First-principles data

Formula, Symmetry, Method, Mean separation ⟨d⟩ between beryllium and its 4 closest neighbors [Å], Mean separation ⟨d⟩ between magnesium and its 4 closest neighbors [Å]
MgBe3O4, Cm, r2SCAN meta-GGA, 1.698, 1.871